Computed values

* MnIn₂AlS₆ [C2/c]: r2SCAN stiffness coefficient c44 39.8 GPa, stiffness coefficient c55 27.4 GPa, stiffness coefficient c66 16.1 GPa, stiffness coefficient c15 2.2 GPa, stiffness coefficient c25 14.3 GPa, stiffness coefficient c35 -8.4 GPa
* C₈H₁₀MnN₄O₆ [P2₁/c]: r²SCAN+rVV10 net spin moment 0.00 μB per atom